DFT results

Nd2CuO4 (I4/mmm), +1.5% uniaxial strain along [001], other dimensions held / MACE-MPA-0 (machine-learned potential) / strain energy 2.022 meV atom⁻¹ / applied uniaxial stress (σ > 0 for tension) 3.044 GPa
BaSrHfTiO6 (Cm), -2% uniaxial strain along [001] / DFT (r2SCAN) / strain energy 4.802 meV atom⁻¹ / applied uniaxial stress (σ > 0 for tension) -5.647 GPa
orthorhombic TiGeO4 (Cmmm), +0.5% isotropic strain within the (010) plane / DFT (PBEsol) / strain energy 0.857 meV atom⁻¹ / mean biaxial stress (tension positive) 3.216 GPa
AlPO4 (I-4), -0.75% biaxial strain in the (001) plane / DFT (r2SCAN) / strain energy 0.185 meV atom⁻¹ / mean biaxial stress (tension positive) -0.259 GPa
Ge3Si (P3m1), +1.2% uniaxial strain along [11-20] / Tersoff (force field) / strain energy 1.423 meV atom⁻¹ / applied uniaxial stress (σ > 0 for tension) 1.727 GPa
tetragonal potassium palladium(II) chloride (P4/mmm), -0.75% isotropic strain within the (001) plane / PET-OMAD-S+D3(BJ) (machine-learned potential) / strain energy 0.337 meV atom⁻¹ / mean biaxial stress (tension positive) -0.276 GPa
rhombohedral carbon (R-3m), under biaxial strain of -3% in the (0001) plane, other dimensions fixed / GFN1-xTB (tight binding) / strain energy 78.91 meV atom⁻¹ / mean biaxial stress (tension positive) -51.95 GPa
antifluorite lithia, +3.6% isotropic strain within the (110) plane / PET-MAD-S 1.6 (machine-learned potential) / strain energy 13.10 meV atom⁻¹ / mean biaxial stress (tension positive) 6.785 GPa